DFT results

Calculations on V4O5F7 in No. 1 with r²SCAN+U yield a hole effective mass at 34 degrees from the direction perpendicular to the bc plane of 20 m0.
With r2SCAN, we obtain for KPdCmO3 in No. 12 a mh* along b of 1.1 m0.
With r2SCAN, we obtain for Na3AlS3 in P21/c a hole effective mass at 12° from [101] of 3.0 m0, a mh* along b of 7.7 m0 and a hole effective mass at 20° from [10−1] of 11 m0.
With r²SCAN+U+rVV10, we obtain for RbNiIrCl6 in No. 149 a hole effective mass in the ab plane of 6.1 m0 and a mh* along c of 11 m0.
With r2SCAN, we obtain for K5NaO3 in No. 12 a mh* along b of 3.1 m0 and a hole effective mass at 2 degrees from the crystallographic a direction of 23 m0.
With r2SCAN, we obtain for Li3Sc3HfS8 in No. 166 a hole effective mass in the ab plane of 0.63 m0 and a mh* along c of 1.3 m0.
With r²SCAN+rVV10, we obtain for K2CuTaSe4 in No. 70 a hole effective mass along the a axis of 0.91 m0, a mh* along b of 2.5 m0 and a mh* along c of 11 m0.
With r2SCAN, we obtain for BaSrH2Se in No. 63 a mh* along c of 0.34 m0, a hole effective mass along the a axis of 0.92 m0 and a mh* along b of 13 m0.
Calculations on K2S3O6 in No. 62 with r2SCAN yield a mh* along b of 2.3 m0 and a mh* along c of 27 m0.
With r2SCAN, we obtain for GdAlO3 in No. 74 a hole effective mass along the a axis of 1.6 m0, a mh* along c of 1.8 m0 and a mh* along b of 2.5 m0.
Calculations on K2U2MoO10 in P21/c with r2SCAN yield a mh* along c of 2.7 m0, a mh* along b of 32 m0 and a hole effective mass along a* of 40 m0.
Calculations on Cs3MoSe3 in No. 12 with r²SCAN+rVV10 yield a hole effective mass at 6 degrees from the crystallographic a direction of 2.1 m0, a mh* along b of 3.5 m0 and a hole mass 6° off the ab-plane normal of 4.0 m0.
With r²SCAN+U, we obtain for K4MnO4 in No. 2 a hole effective mass at 10° from the b axis of 4.0 m0 and a hole effective mass at 14 degrees from the direction perpendicular to the bc plane of 23 m0.
Calculations on Fr3Rb(TeO3)2 in No. 164 with r²SCAN+rVV10 yield a hole effective mass in the ab plane of 15 m0 and a mh* along c of 1.4 m0.
Calculations on Tl3Er2YSe6 in No. 12 with r²SCAN+rVV10 yield a mh* (⊥ ab plane) of 0.16 m0, a mh* along b of 0.46 m0 and a hole effective mass along the a axis of 0.46 m0.
With r²SCAN+U, we obtain for RbPb2UBr8 in No. 10 a hole effective mass along [101] of 1.1 m0.
With r2SCAN, we obtain for Bi3In4S10 in P-1 a hole effective mass at 9 degrees from the crystallographic a direction of 0.86 m0, a hole effective mass at 14° from the normal to the ac plane of 3.4 m0 and a hole band mass in a direction inclined at 14° to [001] of 6.9 m0.
With r2SCAN, we obtain for PbTiO3 in No. 11 a hole effective mass at 14° from [10−1] of 1.6 m0, a mh* along b of 3.1 m0 and a hole effective mass at 19° from [101] of 4.1 m0.
Calculations on Rb2SnI2Br2 in I4/mmm with r²SCAN+rVV10 yield a hole effective mass in the ab plane of 0.11 m0.
Calculations on KCu(HSeO3)2Br in No. 13 with r2SCAN yield a mh* along b of 0.63 m0.
Calculations on BaSe2F10 in No. 15 with r²SCAN+rVV10 yield a hole mass 24° off the ab-plane normal of 1.5 m0, a mh* along b of 15 m0 and a hole effective mass along [10−1] of 24 m0.
With r²SCAN+rVV10, we obtain for LaPuNIBr2 in C2/m a mh* along b of 8.1 m0.
With r²SCAN+U+rVV10, we obtain for LiTl3Mn2Cl8 in No. 164 a hole effective mass in the ab plane of 2.4 m0 and a mh* along c of 7.7 m0.
Calculations on Rb3Tb2HoTe6 in C2/m with r²SCAN+rVV10 yield a mh* along b of 0.37 m0, a hole effective mass along the a axis of 0.37 m0 and a mh* (⊥ ab plane) of 2.5 m0.